Computed values

| Formula | Space group | Case | Method | Remark | Result |
|---|---|---|---|---|---|
| low-density amorphous InGaZnO4 (mass density 5.24 g/cm³) containing an O_i defect | - | peroxide dumbbell when relaxed at charge 0, O–In bonds of 2.15/2.43 Å at one end and 2.15/2.23 Å at the other, εF at CBM, vs. ½O2 | HISS | a learned potential made the glass; not checked against measurements, and a related check on crystals missed; a single hole may be bound too weakly; one site in one model; includes a lasting rearrangement of the glass | energy required to form the defect in charge state -1 0.00 eV |
| CF2 on Rh(211) | - | - | optB88-vdW//rev-vdW-DF2 | the same calculation in rev-vdW-DF2 missed its lab check | reaction energy to form it from the gases HF, CH4 and H2 1.51 eV |
| Re at the Σ3 (112)[1-10] symmetric tilt grain boundary of bcc W | - | one segregated atom for every 0.74 nm² of boundary | r2SCAN meta-GGA | this method missed its lab check | solute segregation energy to the lowest-energy site from a substitutional site in bulk W (negative if bound) -0.25 eV |
| wurtzite gallium(III) nitride | - | tungsten in an interstitial position, net magnetization 0 μB (q = +6), 1 μB (q = +5), metastable geometry for q = +5 | HSE06 hybrid DFT | the same atoms are lower as another defect; an unsure charge correction; such values missed their lab check | emission FWHM at 0 K for electron capture in charge state +6 0.38 eV |
| ferroelectric LN | R3c | substitutional hafnium on the lithium site | DD-RSH-CAM | spin-orbit coupling matters here, and is left out; less sure for a partly filled d or f shell | E(3+/2+) - E_VBM 4.97 eV; E_CBM - E(3+/2+) 1.32 eV |
| substitutional C at the Si site 4.4 Å below the Co/Si-terminated CoSi(100) surface | - | - | rev-vdW-DF2 | this method missed its lab check on pure metals; the clean slab may be magnetic | C-on-Si formation energy E_form (chemical potentials: gas-phase CH4 − 2 H2 for C, elemental solid for Si) 4.70 eV |
| Na single atom on defective free-standing 1H-WSe2 monolayer with a four-atom vacancy (1 W + 3 neighbouring Se) cut from the upper side | - | adsorption from the upper side, 77 sheet atoms per supercell | HSE06+rVV10 on r²SCAN+rVV10 geometries | - | HOMO energy relative to the vacuum level on the atom's side -4.82 eV; LUMO energy relative to the vacuum level on the atom's side -4.04 eV |
| bare W(110) versus amorphous Si3N4 with 4.3 NH2 and 4.3 NH per nm² | - | initial uptake of tricarbonyl(cycloheptatriene)molybdenum after the inhibitor acetic acid (100 Pa; a full layer wherever it stays), partial pressure of the precursor: 10 Pa | transition-state theory on r²SCAN+rVV10 (no better than guessing on published processes) | this method missed its lab check on sticking probabilities; first steps on ideal surfaces, not a film's selectivity; one patch of a glass that a learned potential made; the slab has a lower form; this approach missed its lab check on selectivity; uptake on Si3N4 is rough; uptake on W(110) is rough | log10 of the ratio of the uptake rate on W(110) to that on Si3N4 at 150 °C -2.9; log10 of the ratio of the uptake rate on W(110) to that on Si3N4 at 250 °C -3.0; log10 of the ratio of the uptake rate on W(110) to that on Si3N4 at 350 °C -3.1 |